Computed values

ordered GaSe0.5S0.5 (P-6m2) / HSE06@PBE / theoretical band gap 1.88 eV